Relaxed structures from a DFT study of these cases:
- an O vacancy with 2 N in place of 2 O beside it near the interface of amorphous HfO2 on amorphous In2O3
- an O vacancy near the interface of amorphous HfO2 on amorphous In2O3

They can include metastable forms and reference structures, such as a clean host or a free molecule. Learned potentials proposed many of the starting structures, and made any amorphous part.

A periodic cell (Hf40In52N2O155, charge +4), relaxed in r2SCAN:
249
Lattice="11 0 0 0 11 0 0 0 26.2338" pbc="T T T"
O 10.834 9.507 0.062
Hf 5.318 5.611 0.223
O 5.8 9.555 0.235
O 3.649 6.651 0.423
O 9.485 7.233 0.437
Hf 7.683 8.186 0.379
O 0.968 0.841 0.512
In 9.721 0.237 0.591
O 7.649 0.853 0.636
O 10.641 4.639 0.748
O 2.547 3.765 0.822
In 1.685 5.787 0.91
O 2.815 9.815 1.186
In 5.606 0.421 1.33
In 0.693 2.847 1.275
O 3.659 1.414 1.522
In 4.267 8.379 1.508
O 6.241 7.348 1.634
O 9.826 1.982 1.81
O 8.605 9.439 1.751
In 7.84 2.893 1.952
O 5.294 4.745 1.996
In 10.671 8.486 2.029
O 1.528 7.551 2.182
In 2.063 0.267 2.497
O 5.993 2.108 2.53
In 4.045 3.174 2.684
O 1.121 5.019 2.878
In 10.025 5.29 2.89
O 8.002 4.777 3.021
O 5.466 10.213 3.147
O 1.296 2.113 3.241
O 0.143 10.323 3.166
In 6.152 6.098 3.39
In 7.35 9.321 3.381
O 4.191 7.499 3.47
O 9.976 7.263 3.617
In 10.201 1.522 3.868
In 2.207 6.63 3.921
O 8.175 2.084 3.974
O 3.393 4.596 4.234
O 10.281 3.675 4.437
O 7.132 7.619 4.415
In 6.276 1.103 4.478
O 2.661 10.671 4.455
O 4.289 2.102 4.575
In 1.409 3.782 4.659
In 4.166 9.158 4.821
O 7.797 10.595 4.91
In 8.175 3.851 5.19
In 0.82 9.81 5.188
O 6.241 5.152 5.282
O 2.181 8.192 5.424
In 8.955 7.441 5.465
O 10.623 0.614 5.692
O 1.252 5.691 5.728
In 4.698 3.819 5.804
In 3.154 1.057 6.027
O 6.623 2.604 6.071
O 8.982 5.516 6.136
O 5.092 10.816 6.058
O 10.278 8.894 6.379
O 1.716 2.782 6.487
O 4.603 7.955 6.533
In 8.95 10.593 6.602
In 6.041 6.427 6.973
In 2.709 6.736 7.004
In 10.733 5.042 7.144
O 7.579 7.989 7.065
O 1.912 0.048 7.394
O 4.139 2.417 7.45
O 4.214 5.237 7.392
O 9.754 3.145 7.549
In 5.998 1.44 7.647
In 0.273 1.606 7.559
In 5.782 9.434 7.655
O 7.426 10.893 8.013
O 1.533 5.281 8.363
O 10.181 10.975 8.401
In 2.796 3.662 8.494
O 7.199 5.229 8.539
O 10.215 6.757 8.464
In 10.912 8.9 8.524
O 4.802 0.015 8.841
O 1.921 7.871 8.762
In 8.136 7.174 8.946
O 5.817 7.814 8.956
In 2.774 0.441 9.315
In 8.575 3.498 9.31
O 1.437 2.149 9.425
O 6.588 2.472 9.381
N 2.574 8.741 9.536
O 9.19 8.896 9.721
In 5.762 4.519 9.896
O 1.698 9.642 9.917
In 8.628 10.878 9.944
O 10.325 4.313 10.108
In 0.491 6.003 10.061
O 3.851 3.875 10.32
In 5.664 0.954 10.627
O 9.251 1.779 10.672
O 6.758 10.166 10.847
In 5.712 8.242 10.937
O 7.582 7.2 10.999
O 3.688 0.781 11.183
In 0.226 2.759 11.155
O 0.157 7.729 11.203
O 7.435 4.144 11.255
O 5.242 6.138 11.326
O 1.615 5.572 11.761
In 9.249 8.095 11.816
In 3.567 5.225 12.078
O 8.987 10.076 12.376
O 6.54 1.369 12.476
In 8.265 2.584 12.479
In 7.094 5.759 12.525
O 1.317 1.935 12.817
In 3.403 1.988 12.774
In 1.413 7.488 12.823
O 10.171 3.536 12.884
O 5.584 8.816 12.977
In 6.99 10.426 13.091
O 4.408 3.711 13.217
O 8.872 6.547 13.2
O 1.235 9.505 13.317
O 3.209 6.793 13.745
In 10.401 10.495 13.852
O 9.458 1.413 14.044
In 10.085 5.187 14.113
O 5.841 5.903 14.208
O 7.381 3.484 14.262
O 3.975 0.912 14.434
Hf 0.343 2.49 14.608
O 1.21 4.308 14.588
O 0.393 6.757 14.556
Hf 4.946 7.798 14.673
In 2.51 10.38 14.674
Hf 5.468 4.024 14.956
O 7.155 0.158 15.118
O 9.447 9.119 15.089
O 0.754 0.384 15.239
Hf 8.159 2.074 15.638
Hf 2.269 5.802 15.554
O 6.674 8.201 15.635
O 9.792 3.504 15.651
N 4.081 9.489 15.713
O 3.605 4.063 15.882
O 9.142 6.05 16.027
Hf 5.136 0.419 16.108
Hf 10.501 7.753 16.205
O 6.072 2.374 16.255
O 4.013 6.855 16.3
O 1.553 7.721 16.401
O 9.357 0.7 16.621
O 1.101 2.343 16.584
O 6.148 5.024 16.67
Hf 8.299 9.991 16.651
Hf 7.248 6.798 16.876
Hf 3.16 8.436 17.302
O 3.82 1.122 17.393
Hf 9.489 4.564 17.436
O 1.729 5.099 17.351
O 8.711 8.102 17.403
O 10.599 9.574 17.398
O 6.343 10.364 17.418
Hf 0.408 0.526 17.456
Hf 2.677 3.222 17.516
O 8.215 2.975 17.553
O 2.02 10.197 17.819
Hf 6.46 3.77 18.138
O 10.745 6.78 18.127
O 4.522 3.3 18.525
O 7.902 5.354 18.457
O 6.456 7.542 18.583
O 10.768 4.173 18.82
O 1.71 1.573 18.942
O 4.21 9.232 18.896
O 8.363 10.119 18.89
O 10.278 1.342 19.043
Hf 3.239 0.208 19.189
O 2.738 7.072 19.174
Hf 10.035 8.585 19.156
Hf 1.105 5.841 19.312
Hf 6.321 9.533 19.282
O 2.264 3.966 19.545
O 5.231 0.197 19.805
Hf 0.394 2.783 20.085
O 6.061 4.543 20.103
O 8.793 7.417 20.083
Hf 7.028 6.483 20.326
Hf 8.948 0.542 20.368
Hf 4.116 3.604 20.483
O 10.513 10.064 20.491
O 7.271 1.893 20.553
O 0.35 7.608 20.596
Hf 3.538 8.171 20.616
O 2.426 9.988 20.767
O 3.586 1.685 20.91
O 5.449 7.77 20.852
O 0.35 5.02 21.131
O 7.121 10.214 21.114
O 8.521 5.159 21.213
O 9.691 2.443 21.27
Hf 5.748 0.841 21.628
Hf 7.493 3.567 21.759
O 3.301 4.838 21.822
Hf 9.836 6.594 21.881
O 1.173 2.586 21.998
Hf 0.804 9.292 21.985
O 5.448 2.877 22.19
O 7.748 7.552 22.15
O 2.555 7.871 22.311
O 9.133 0.21 22.376
Hf 2.615 1.168 22.746
O 6.342 5.15 22.708
O 4.284 10.912 22.701
O 9.954 8.571 22.766
O 0.797 0.264 22.875
Hf 1.292 4.53 22.943
Hf 7.997 9.572 22.918
Hf 10.256 1.761 23.147
O 0.412 6.399 23.313
O 6.776 0.317 23.533
O 8.212 2.896 23.474
Hf 4.458 4.521 23.505
O 3.07 2.864 23.731
Hf 6.725 6.843 23.722
O 6.117 8.821 23.688
O 8.996 6.239 23.97
O 10.849 3.587 24.065
O 1.092 8.975 24.075
O 4.737 6.466 24.205
O 2.592 5.257 24.3
Hf 2.615 7.304 24.281
Hf 5.008 10.271 24.552
O 2.89 0.515 24.765
Hf 10.391 7.825 24.811
O 9.402 1.1 24.909
O 8.434 8.896 24.857
Hf 7.425 1.747 25.036
O 3.498 8.984 25.027
In 9.374 4.625 25.275
O 5.005 3.942 25.39
O 5.394 1.164 25.496
O 6.999 6.43 25.668
O 1.13 7.144 25.7
Hf 1.778 10.12 25.717
In 3.55 2.334 25.788
O 7.834 3.502 26.122

A periodic cell (Hf40In52N2O155, charge +5, net moment 1 μB), relaxed in r2SCAN:
249
Lattice="11 0 0 0 11 0 0 0 26.2338" pbc="T T T"
O 10.822 9.514 0.048
Hf 5.309 5.614 0.206
O 5.787 9.563 0.247
O 3.627 6.642 0.416
O 9.475 7.242 0.449
Hf 7.666 8.185 0.371
O 0.955 0.85 0.505
In 9.709 0.237 0.598
O 7.635 0.869 0.649
O 10.614 4.638 0.737
O 2.532 3.761 0.821
In 1.669 5.78 0.903
O 2.79 9.818 1.189
In 5.591 0.429 1.326
In 0.67 2.853 1.259
O 3.646 1.418 1.518
In 4.238 8.376 1.476
O 6.21 7.35 1.619
O 8.584 9.447 1.742
O 9.809 1.987 1.82
In 7.817 2.883 1.941
O 5.268 4.751 1.988
In 10.647 8.46 1.987
O 1.508 7.543 2.185
In 2.043 0.284 2.476
O 5.969 2.116 2.542
In 4.021 3.182 2.668
O 1.087 5.012 2.865
In 9.996 5.293 2.872
O 7.972 4.772 3.022
O 0.11 10.322 3.102
O 1.276 2.12 3.232
O 5.449 10.247 3.17
In 6.089 6.115 3.382
In 7.33 9.339 3.363
O 4.167 7.513 3.458
O 9.936 7.266 3.603
In 10.19 1.556 3.874
In 2.193 6.615 3.918
O 8.15 2.074 3.986
O 3.366 4.602 4.209
O 10.255 3.682 4.45
O 7.081 7.637 4.387
In 6.237 1.097 4.475
O 2.615 10.679 4.453
O 4.252 2.114 4.585
In 1.385 3.794 4.648
In 4.133 9.162 4.816
O 7.763 10.59 4.918
In 8.104 3.867 5.14
In 0.752 9.758 5.062
O 6.179 5.171 5.28
In 8.881 7.413 5.439
O 2.141 8.21 5.369
O 10.658 0.602 5.674
O 1.215 5.71 5.706
In 4.642 3.825 5.799
In 3.118 1.048 6.01
O 6.562 2.622 6.063
O 8.928 5.491 6.109
O 5.065 10.822 6.061
O 10.205 8.893 6.277
O 1.72 2.744 6.439
O 4.548 7.978 6.541
In 8.962 10.633 6.57
In 5.945 6.42 6.997
O 7.512 7.961 7.044
In 10.688 5.02 7.104
In 2.57 6.859 7.071
O 4.119 5.251 7.346
O 1.947 0.066 7.49
O 4.098 2.347 7.531
In 0.296 1.604 7.579
O 9.768 3.117 7.584
In 5.811 9.423 7.623
In 6.022 1.448 7.652
O 7.462 10.902 7.991
O 1.48 5.224 8.299
O 10.112 6.695 8.384
In 10.892 8.822 8.37
O 10.232 10.931 8.37
In 2.822 3.727 8.488
O 7.15 5.212 8.527
O 1.692 7.922 8.642
In 8.105 7.149 8.918
O 4.894 10.984 8.861
O 5.783 7.819 8.959
In 2.925 0.619 9.22
O 1.464 2.199 9.424
O 6.623 2.46 9.391
In 8.63 3.532 9.351
O 9.213 8.868 9.655
In 5.796 4.488 9.944
In 0.588 6.178 9.934
In 8.711 10.86 9.941
O 10.36 4.443 10.118
O 3.869 3.89 10.312
O 2.616 9.309 10.4
In 5.743 0.925 10.642
O 9.307 1.796 10.643
O 6.836 10.147 10.844
O 7.619 7.17 10.978
In 5.772 8.229 10.955
O 3.727 0.814 11.136
In 0.287 2.909 11.149
N 3.243 8.641 11.084
O 0.217 7.824 11.199
O 7.486 4.133 11.257
O 5.287 6.115 11.346
O 1.654 5.606 11.671
In 9.289 8.077 11.77
In 3.587 5.232 12.095
O 9.051 10.068 12.339
O 6.596 1.345 12.482
In 8.318 2.564 12.477
In 7.133 5.746 12.542
O 1.347 1.989 12.779
In 3.423 1.979 12.773
In 1.431 7.469 12.832
O 10.192 3.552 12.885
O 5.663 8.808 12.994
In 7.069 10.404 13.105
O 4.446 3.697 13.195
O 8.899 6.566 13.193
O 1.289 9.506 13.318
O 3.231 6.769 13.751
In 10.445 10.484 13.839
O 9.487 1.404 14.026
In 10.091 5.195 14.125
O 7.411 3.49 14.242
O 5.864 5.897 14.205
O 4.003 0.885 14.408
Hf 0.37 2.499 14.596
O 1.238 4.315 14.57
O 0.41 6.755 14.557
Hf 4.978 7.792 14.681
In 2.53 10.366 14.717
Hf 5.49 4.018 14.953
O 7.189 0.153 15.113
O 9.471 9.125 15.081
O 0.781 0.397 15.221
Hf 8.182 2.075 15.628
O 9.816 3.502 15.64
Hf 2.294 5.798 15.555
O 6.698 8.193 15.64
N 4.117 9.482 15.722
O 3.626 4.058 15.87
O 9.165 6.049 16.028
Hf 5.162 0.414 16.102
O 6.096 2.369 16.233
Hf 10.524 7.757 16.207
O 4.039 6.851 16.304
O 1.577 7.727 16.391
O 9.384 0.708 16.612
O 1.119 2.349 16.573
O 6.173 5.018 16.665
Hf 8.33 9.995 16.653
Hf 7.27 6.796 16.888
O 1.751 5.098 17.349
Hf 3.183 8.427 17.309
O 3.839 1.121 17.376
Hf 9.506 4.557 17.433
O 8.735 8.103 17.401
O 10.614 9.583 17.395
O 6.371 10.372 17.411
Hf 0.425 0.535 17.452
O 8.232 2.972 17.542
Hf 2.696 3.22 17.513
O 2.041 10.2 17.804
Hf 6.479 3.769 18.139
O 10.774 6.793 18.126
O 4.542 3.298 18.52
O 7.923 5.35 18.457
O 6.475 7.546 18.588
O 10.785 4.176 18.816
O 1.728 1.578 18.931
O 4.227 9.235 18.901
O 8.381 10.122 18.89
O 10.295 1.343 19.043
Hf 3.254 0.209 19.181
O 2.754 7.078 19.174
Hf 10.052 8.588 19.157
Hf 1.124 5.842 19.311
Hf 6.337 9.541 19.277
O 2.281 3.966 19.541
O 5.247 0.209 19.791
Hf 0.408 2.785 20.083
O 6.076 4.545 20.101
O 8.81 7.417 20.083
Hf 7.039 6.486 20.332
Hf 8.961 0.545 20.368
Hf 4.13 3.608 20.479
O 10.525 10.067 20.495
O 7.284 1.897 20.555
O 0.365 7.612 20.601
Hf 3.551 8.176 20.622
O 2.435 9.995 20.766
O 3.601 1.686 20.906
O 5.457 7.763 20.858
O 0.362 5.02 21.127
O 7.126 10.216 21.112
O 8.532 5.16 21.217
O 9.705 2.441 21.274
Hf 5.752 0.845 21.62
Hf 7.502 3.571 21.76
O 3.309 4.838 21.821
Hf 9.848 6.595 21.876
O 1.185 2.583 21.993
Hf 0.813 9.292 21.983
O 7.754 7.556 22.148
O 5.458 2.88 22.191
O 2.57 7.875 22.318
O 9.136 0.21 22.379
Hf 2.621 1.167 22.737
O 6.346 5.157 22.704
O 4.29 10.911 22.696
O 9.958 8.573 22.768
O 0.803 0.263 22.887
Hf 1.3 4.528 22.939
Hf 7.998 9.574 22.914
Hf 10.265 1.754 23.149
O 0.42 6.398 23.312
O 6.777 0.318 23.533
O 8.217 2.911 23.485
Hf 4.465 4.519 23.501
O 3.075 2.863 23.724
Hf 6.733 6.845 23.721
O 6.113 8.82 23.691
O 9.001 6.24 23.971
O 10.86 3.579 24.066
O 1.095 8.968 24.075
O 4.748 6.457 24.227
O 2.597 5.255 24.299
Hf 2.611 7.3 24.286
Hf 5.002 10.273 24.545
O 2.892 0.513 24.761
Hf 10.385 7.823 24.803
O 9.395 1.101 24.916
O 8.424 8.885 24.853
Hf 7.421 1.746 25.031
O 3.495 8.982 25.042
In 9.36 4.604 25.248
O 5.001 3.935 25.39
O 5.389 1.163 25.495
O 7.005 6.423 25.669
O 1.116 7.143 25.703
Hf 1.769 10.124 25.704
In 3.543 2.337 25.777
O 7.82 3.502 26.123

A periodic cell (Hf40In52N2O155, charge +6), relaxed in HSE06:
249
Lattice="11 0 0 0 11 0 0 0 26.2338" pbc="T T T"
O 10.837 9.525 0.077
Hf 5.238 5.552 0.165
O 5.775 9.579 0.265
Hf 7.694 8.249 0.395
O 0.998 0.846 0.534
O 3.652 6.658 0.52
O 9.471 7.27 0.46
In 9.723 0.247 0.585
O 7.65 0.877 0.654
O 2.554 3.778 0.814
O 10.652 4.632 0.776
In 1.667 5.796 0.909
O 2.825 9.817 1.218
In 5.617 0.448 1.341
In 0.718 2.842 1.268
O 3.678 1.446 1.547
In 4.303 8.402 1.512
O 9.853 1.978 1.81
O 8.608 9.49 1.794
In 7.874 2.86 1.936
O 6.369 7.597 1.875
O 5.332 4.795 1.992
In 10.61 8.5 2.025
O 1.427 7.545 2.181
In 2.084 0.28 2.498
O 6.022 2.136 2.552
In 4.098 3.191 2.684
O 1.15 5.039 2.895
In 10.062 5.295 2.897
O 8.056 4.74 3.022
O 1.306 2.115 3.242
O 0.153 10.332 3.158
O 5.47 10.294 3.197
In 6.294 6.057 3.354
In 7.26 9.216 3.355
O 4.116 7.587 3.479
O 9.91 7.259 3.618
In 10.24 1.536 3.855
In 2.197 6.671 3.879
O 8.213 2.056 3.992
O 3.422 4.558 4.226
O 10.314 3.675 4.441
In 6.301 1.066 4.461
O 7.074 7.583 4.532
O 2.623 10.688 4.497
O 4.315 2.072 4.593
In 1.442 3.787 4.639
In 4.139 9.184 4.843
O 7.765 10.52 4.884
In 0.778 9.786 5.109
In 8.201 3.826 5.169
O 6.274 5.098 5.255
O 2.139 8.2 5.431
In 8.93 7.421 5.47
O 10.65 0.617 5.688
O 1.273 5.69 5.712
In 4.732 3.783 5.777
In 3.159 1.068 6.032
O 6.644 2.558 6.068
O 9.012 5.493 6.12
O 5.059 10.773 6.101
O 10.234 8.912 6.33
O 1.721 2.827 6.498
O 4.582 7.937 6.546
In 8.938 10.654 6.531
In 6.055 6.428 6.88
In 2.74 6.717 6.915
In 10.759 5.049 7.123
O 7.568 7.945 7.097
O 4.221 5.232 7.299
O 1.966 0.151 7.49
O 4.133 2.41 7.482
In 0.299 1.616 7.564
O 9.806 3.163 7.588
In 6.006 1.444 7.657
In 5.787 9.435 7.671
O 7.444 10.894 7.972
In 2.809 3.756 8.445
O 1.57 5.413 8.355
In 10.765 8.879 8.433
O 10.18 10.962 8.356
O 7.181 5.231 8.518
O 10.199 6.753 8.456
O 1.878 8.152 8.495
O 4.856 0.042 8.875
In 8.098 7.146 8.955
O 5.802 7.866 8.996
In 2.885 0.66 9.291
In 8.591 3.492 9.322
O 1.449 2.241 9.424
O 6.623 2.468 9.377
N 2.509 8.818 9.368
O 9.158 8.893 9.712
In 5.796 4.538 9.907
O 1.806 9.664 9.894
In 8.635 10.878 9.914
O 10.337 4.31 10.112
In 0.468 5.993 10.073
O 3.871 3.979 10.235
O 9.265 1.766 10.644
In 5.719 0.969 10.66
O 6.806 10.188 10.843
O 7.633 7.17 10.999
In 5.805 8.245 10.973
O 3.728 0.916 11.154
In 0.22 2.758 11.165
O 7.461 4.138 11.238
O 0.198 7.755 11.157
O 5.288 6.145 11.327
O 1.675 5.63 11.709
In 9.29 8.077 11.811
In 3.607 5.247 12.076
O 9.011 10.028 12.395
O 6.601 1.346 12.482
In 8.286 2.583 12.485
In 7.127 5.734 12.54
O 1.304 1.941 12.795
In 3.369 1.979 12.831
In 1.399 7.474 12.841
O 10.166 3.535 12.871
O 5.628 8.826 12.972
In 7.04 10.415 13.114
O 4.396 3.695 13.182
O 8.919 6.508 13.159
O 1.233 9.487 13.32
O 3.205 6.787 13.721
In 10.401 10.473 13.878
O 9.457 1.395 14.027
In 10.091 5.168 14.141
O 7.379 3.484 14.239
O 5.824 5.881 14.156
O 3.955 0.863 14.424
Hf 0.327 2.476 14.612
O 1.185 4.298 14.579
O 0.388 6.748 14.553
Hf 4.945 7.78 14.672
In 2.494 10.341 14.703
Hf 5.458 4.017 14.944
O 7.158 0.139 15.121
O 9.446 9.111 15.106
O 0.759 0.375 15.224
Hf 8.143 2.062 15.624
O 9.776 3.486 15.639
Hf 2.263 5.788 15.553
O 6.662 8.148 15.629
N 4.078 9.469 15.707
O 3.592 4.051 15.857
O 9.155 6.031 16.042
Hf 5.132 0.393 16.112
O 6.058 2.361 16.215
Hf 10.498 7.742 16.222
O 3.999 6.844 16.277
O 1.549 7.708 16.392
O 9.357 0.704 16.609
O 1.087 2.331 16.572
O 6.154 5.016 16.64
Hf 8.31 9.992 16.673
Hf 7.253 6.786 16.902
O 1.727 5.086 17.344
Hf 3.15 8.419 17.305
O 3.822 1.109 17.388
Hf 9.473 4.531 17.437
O 8.71 8.096 17.407
O 10.582 9.573 17.412
O 6.345 10.349 17.414
Hf 0.4 0.519 17.458
O 8.186 2.961 17.535
Hf 2.666 3.207 17.508
O 2.019 10.187 17.803
Hf 6.442 3.772 18.125
O 10.747 6.793 18.139
O 4.51 3.3 18.512
O 7.889 5.331 18.452
O 6.45 7.527 18.595
O 10.759 4.164 18.818
O 1.708 1.567 18.922
O 4.198 9.223 18.893
O 8.351 10.11 18.899
O 10.28 1.323 19.049
Hf 3.23 0.194 19.182
O 2.718 7.075 19.172
Hf 10.015 8.573 19.168
Hf 1.096 5.827 19.308
Hf 6.31 9.521 19.288
O 2.252 3.952 19.534
O 5.219 0.181 19.809
Hf 0.39 2.769 20.083
O 6.046 4.532 20.1
O 8.764 7.417 20.104
Hf 7.006 6.479 20.349
Hf 8.941 0.533 20.379
Hf 4.1 3.585 20.47
O 10.494 10.049 20.501
O 7.262 1.88 20.577
O 0.316 7.594 20.613
Hf 3.524 8.171 20.614
O 5.44 7.788 20.847
O 2.411 9.97 20.762
O 3.569 1.667 20.907
O 0.343 5.01 21.128
O 7.11 10.207 21.123
O 8.496 5.155 21.233
O 9.695 2.411 21.268
Hf 5.74 0.824 21.625
Hf 7.459 3.565 21.765
O 3.287 4.815 21.811
Hf 9.816 6.591 21.884
O 1.161 2.577 22.003
Hf 0.781 9.288 21.985
O 5.422 2.87 22.18
O 7.725 7.529 22.187
O 2.531 7.858 22.305
O 9.122 0.191 22.389
Hf 2.607 1.161 22.747
O 6.321 5.145 22.729
O 4.277 10.908 22.713
O 9.937 8.55 22.781
O 0.794 0.256 22.875
Hf 1.267 4.52 22.935
Hf 7.98 9.556 22.928
Hf 10.245 1.742 23.142
O 0.355 6.372 23.33
O 8.189 2.87 23.466
Hf 4.43 4.497 23.483
O 6.757 0.293 23.55
O 3.048 2.851 23.744
O 6.122 8.788 23.742
Hf 6.737 6.815 23.778
O 10.836 3.569 24.071
O 8.94 6.229 24.054
O 1.082 8.965 24.084
O 2.579 5.264 24.273
O 4.738 6.412 24.268
Hf 2.593 7.309 24.265
Hf 5 10.266 24.556
O 2.887 0.496 24.776
Hf 10.378 7.828 24.822
O 9.394 1.105 24.922
O 8.457 8.934 24.875
Hf 7.421 1.74 25.031
O 3.489 8.964 25.045
In 9.4 4.59 25.284
O 4.984 3.889 25.37
O 5.389 1.15 25.513
O 1.127 7.134 25.694
Hf 1.784 10.102 25.737
In 3.53 2.305 25.788
O 6.892 6.515 25.794
O 7.847 3.5 26.123

A periodic cell (Hf40In52N2O155, charge +5, net moment 1 μB), relaxed in HSE06:
249
Lattice="11 0 0 0 11 0 0 0 26.2338" pbc="T T T"
O 10.852 9.525 0.092
Hf 5.251 5.568 0.178
O 5.78 9.587 0.259
Hf 7.711 8.249 0.406
O 1.005 0.854 0.534
O 3.66 6.675 0.506
O 9.483 7.272 0.457
In 9.735 0.252 0.583
O 7.662 0.87 0.642
O 2.56 3.791 0.816
O 10.661 4.638 0.781
In 1.678 5.812 0.933
O 2.839 9.828 1.215
In 5.625 0.454 1.341
In 0.728 2.853 1.287
O 3.684 1.454 1.545
In 4.313 8.408 1.528
O 9.862 1.977 1.809
O 8.631 9.493 1.796
In 7.888 2.876 1.941
O 6.372 7.589 1.856
O 5.338 4.811 1.999
In 10.646 8.523 2.064
O 1.464 7.556 2.198
In 2.09 0.284 2.51
O 6.034 2.146 2.53
In 4.11 3.2 2.692
O 1.152 5.05 2.904
In 10.068 5.303 2.923
O 8.061 4.756 3.017
O 1.315 2.125 3.246
O 0.183 10.337 3.203
O 5.498 10.299 3.187
In 6.303 6.081 3.37
In 7.297 9.246 3.372
O 4.146 7.589 3.485
O 9.939 7.27 3.626
In 10.24 1.528 3.862
In 2.213 6.682 3.921
O 8.218 2.075 3.974
O 3.423 4.584 4.222
O 10.323 3.671 4.437
In 6.317 1.089 4.465
O 7.134 7.599 4.515
O 2.666 10.708 4.482
O 4.341 2.113 4.58
In 1.448 3.803 4.653
In 4.156 9.2 4.844
O 7.8 10.549 4.891
In 8.214 3.831 5.186
In 0.836 9.842 5.209
O 6.288 5.136 5.269
O 2.175 8.22 5.444
In 8.979 7.442 5.495
O 10.62 0.625 5.693
O 1.298 5.712 5.729
In 4.735 3.839 5.783
In 3.186 1.098 6.025
O 6.671 2.583 6.062
O 9.047 5.5 6.095
O 5.093 10.828 6.08
O 10.289 8.913 6.388
O 1.723 2.8 6.48
O 4.614 7.995 6.54
In 8.944 10.601 6.573
In 6.059 6.468 6.909
In 2.727 6.765 7.005
In 10.768 5.048 7.136
O 7.603 7.961 7.091
O 4.242 5.294 7.327
O 1.937 0.11 7.376
O 4.173 2.478 7.415
In 0.287 1.61 7.548
In 6.004 1.457 7.634
O 9.794 3.164 7.577
In 5.756 9.461 7.685
O 7.419 10.891 7.984
O 1.55 5.269 8.351
O 10.163 10.982 8.366
In 2.803 3.655 8.476
O 7.213 5.236 8.524
O 10.213 6.742 8.46
In 10.901 8.911 8.533
O 1.864 7.922 8.64
O 4.792 0.063 8.832
In 8.149 7.166 8.947
O 5.824 7.854 8.966
In 2.75 0.406 9.323
In 8.596 3.505 9.317
O 1.449 2.142 9.418
O 6.615 2.467 9.363
N 2.517 8.707 9.535
O 9.196 8.9 9.721
In 5.792 4.536 9.867
O 1.639 9.663 9.857
In 8.619 10.87 9.907
In 0.512 6.001 10.039
O 10.346 4.308 10.122
O 3.889 3.926 10.247
In 5.664 0.968 10.615
O 9.248 1.761 10.649
O 6.764 10.185 10.817
In 5.763 8.234 10.941
O 7.609 7.179 10.987
O 3.691 0.84 11.149
In 0.212 2.741 11.145
O 7.446 4.135 11.231
O 0.134 7.68 11.217
O 5.269 6.134 11.303
O 1.678 5.606 11.705
In 9.251 8.072 11.828
In 3.602 5.221 12.055
O 6.56 1.348 12.446
O 8.97 10.028 12.403
In 8.263 2.574 12.465
In 7.099 5.735 12.513
O 1.294 1.942 12.789
In 3.365 1.948 12.793
In 1.402 7.47 12.82
O 10.152 3.524 12.873
O 5.604 8.809 12.957
In 6.993 10.42 13.081
O 4.368 3.674 13.185
O 8.859 6.515 13.197
O 1.214 9.478 13.334
O 3.192 6.78 13.728
In 10.384 10.469 13.865
O 9.441 1.388 14.021
In 10.077 5.172 14.116
O 5.795 5.867 14.138
O 7.354 3.46 14.23
O 3.941 0.866 14.423
O 0.377 6.745 14.547
Hf 0.312 2.476 14.595
O 1.167 4.298 14.584
Hf 4.934 7.768 14.66
In 2.481 10.341 14.696
Hf 5.44 4.006 14.928
O 7.139 0.134 15.107
O 9.441 9.108 15.106
O 0.743 0.377 15.221
Hf 2.249 5.792 15.539
Hf 8.127 2.054 15.61
O 9.756 3.478 15.63
O 6.651 8.131 15.622
N 4.069 9.464 15.699
O 3.581 4.053 15.857
Hf 5.122 0.388 16.101
O 9.157 6.024 16.052
O 6.043 2.357 16.216
Hf 10.494 7.739 16.215
O 3.99 6.841 16.277
O 1.544 7.712 16.382
O 9.344 0.7 16.605
O 1.075 2.335 16.569
O 6.152 5.013 16.625
Hf 8.303 9.989 16.663
Hf 7.255 6.78 16.898
O 1.719 5.091 17.343
Hf 3.147 8.418 17.295
Hf 0.393 0.52 17.448
O 3.819 1.102 17.388
Hf 9.464 4.509 17.427
O 8.705 8.096 17.404
O 10.576 9.576 17.408
O 6.338 10.342 17.409
O 8.171 2.948 17.53
Hf 2.654 3.214 17.5
O 2.012 10.188 17.801
Hf 6.43 3.77 18.111
O 10.758 6.815 18.141
O 7.884 5.321 18.446
O 4.499 3.301 18.508
O 6.45 7.523 18.593
O 10.75 4.169 18.816
O 1.703 1.567 18.92
O 4.195 9.22 18.888
O 8.347 10.112 18.896
O 10.275 1.328 19.041
Hf 3.226 0.194 19.176
O 2.717 7.072 19.175
Hf 10.015 8.576 19.164
Hf 1.091 5.831 19.304
Hf 6.308 9.519 19.284
O 2.245 3.954 19.533
O 5.215 0.176 19.811
Hf 0.389 2.773 20.078
O 6.042 4.532 20.094
O 8.764 7.416 20.099
Hf 7.008 6.477 20.345
Hf 8.941 0.534 20.375
Hf 4.097 3.586 20.468
O 10.496 10.054 20.498
O 7.262 1.879 20.576
O 0.315 7.6 20.618
Hf 3.522 8.171 20.612
O 5.44 7.788 20.844
O 2.411 9.968 20.758
O 3.567 1.669 20.905
O 0.341 5.016 21.127
O 7.111 10.206 21.121
O 8.496 5.157 21.231
O 9.696 2.414 21.261
Hf 5.742 0.823 21.625
Hf 7.458 3.566 21.761
O 3.29 4.819 21.807
Hf 9.815 6.596 21.888
O 1.161 2.583 22
Hf 0.783 9.291 21.988
O 5.423 2.872 22.177
O 7.73 7.533 22.185
O 2.534 7.864 22.308
O 9.125 0.195 22.384
O 6.324 5.148 22.726
O 4.278 10.915 22.715
Hf 2.61 1.168 22.75
O 9.94 8.556 22.783
O 0.798 0.262 22.871
Hf 1.269 4.528 22.933
Hf 7.985 9.561 22.93
Hf 10.245 1.75 23.138
O 0.36 6.379 23.328
O 6.762 0.296 23.548
O 8.192 2.864 23.455
Hf 4.432 4.506 23.485
O 3.052 2.86 23.745
O 6.128 8.795 23.738
Hf 6.739 6.821 23.776
O 8.947 6.233 24.049
O 10.835 3.579 24.064
O 1.084 8.973 24.089
O 2.584 5.271 24.265
O 4.741 6.425 24.257
Hf 2.6 7.315 24.273
Hf 5.009 10.273 24.562
O 2.892 0.509 24.778
Hf 10.385 7.834 24.83
O 9.405 1.107 24.915
O 8.463 8.94 24.877
Hf 7.429 1.744 25.033
O 3.493 8.978 25.037
In 9.414 4.607 25.297
O 4.987 3.907 25.374
O 5.396 1.163 25.509
O 1.133 7.131 25.698
Hf 1.793 10.114 25.744
In 3.537 2.317 25.795
O 6.905 6.517 25.784
O 7.861 3.502 26.118
